Simulation summary

[GGA-PBE] K4CuAgP2 in C2/m, no. 12, ε_biax = +1% in the (100) plane: hole mass (harmonic mean over directions) = 1.927 m_e
[GGA-PBEsol] SrCaPI in Pmm2, no. 25: hole mass (harmonic mean over directions) = 0.916 m_e
[PBE+U] Ba2ZrTiO6 in Amm2, no. 38, under +3.38% shear between [010] and [100] (remark: doubtful): hole mass (harmonic mean over directions) = 1.208 m_e
[GGA-PBE] ordered In0.4Al0.6Sb in R3m, no. 160: hole mass (harmonic mean over directions) = 0.079 m_e
[GGA-PBEsol] InAl3N4 in Cm, +1.5% uniaxial strain along [010] (remark: doubtful): hole mass (harmonic mean over directions) = 1.342 m_e
[GLLB-SC] Ga4N3Cl3, sheet: hole mass (harmonic mean over directions) = 2.414 m_e
[GGA-PBEsol] α-cristobalite-like carbon dioxide in P41212, no. 92, ε_biax = -2.4% in the (001) plane: hole mass (harmonic mean over directions) = 1.399 m_e, energy relative to the unstrained cell = 10.22 meV/atom, mean in-plane stress, positive in tension = -8.664 GPa
[GGA-PBE] Sr2PbTiO6 in P4mm, no. 99, -0.5% strain applied along the [100] axis: hole mass (harmonic mean over directions) = 1.532 m_e